tetragonal LiYS2 (001) surface (I4_1/amd), 11.0 Å film by r2SCAN+rVV10 → surface energy 0.67 J/m²
tetragonal CaCo2Si2 (100) surface (I4/mmm), 11.5 Å film by r2SCAN → surface energy 2.00 J/m²
CuAuSn (I4/mmm), (100) surface, 8.2 Å film by MACE-MPA-0 (machine-learned potential) → surface energy 0.67 J/m²
tetragonal Fe2Ge (001) surface (I4/mmm), 11.6 Å film by MACE-MPA-0 (machine-learned potential) → surface energy 2.61 J/m²